| compound | functional | remark | activation energy from the adsorbed reactant [eV] |
|---|---|---|---|
| reaction MoCp(CO)* → Mo(CO)* + (Cp)* on Mo(111) | optB88-vdW//rev-vdW-DF2 | the same calculation in rev-vdW-DF2 missed its lab check | 0.76 |